DFT results

1. ScNbN2 (R-3m): r2SCAN density 6.32 g/cm³, energy above competing phases 139 meV/atom, cohesive energy 6.74 eV/atom, states at Fermi level 0.36 per eV per atom
2. BiZrSbS5 (Cm): r²SCAN+rVV10 density 4.57 g/cm³, energy above competing phases 67 meV/atom, cohesive energy 4.19 eV/atom
3. TaOs (P4/mmm): r2SCAN density 19.27 g/cm³, energy above competing phases 84 meV/atom, cohesive energy 8.34 eV/atom, states at Fermi level 0.80 per eV per atom
4. Lu2B2N (R-3m), spin polarization neglected: r2SCAN density 10.71 g/cm³, cohesive energy 6.40 eV/atom, states at Fermi level 0.211 per eV per atom
5. Zr4RhCu (I422): r2SCAN density 7.62 g/cm³, energy above competing phases -6 meV/atom, cohesive energy 5.71 eV/atom, states at Fermi level 1.07 per eV per atom
6. Ti6Ru5Cu3 (P4/mmm): PBE density 8.18 g/cm³, energy above competing phases 31 meV/atom, cohesive energy 5.97 eV/atom, states at Fermi level 0.57 per eV per atom
7. Ba3Ge2C6H3 (P3m1): r2SCAN density 4.55 g/cm³, energy above competing phases 11 meV/atom, cohesive energy 5.12 eV/atom, states at Fermi level 0.14 per eV per atom
8. La3Si3F2 (Cmcm): PBEsol density 5.54 g/cm³, states at Fermi level 0.40 per eV per atom